| formula | system | method | remark | ECoN(Si) | maximum silicon offset with respect to its site in the ideal structure [angstrom] | maximum oxygen offset with respect to its site in the ideal structure [angstrom] |
|---|---|---|---|---|---|---|
| anatase-structured TiO₂–SiO₂ ordered as a (001) superlattice | (m, n) = (2, 1) cation layers, stress σ = 0, space group C2/c | r2SCAN+rVV10 | not checked against measurements | 5.8 | 0.22 | 0.47 |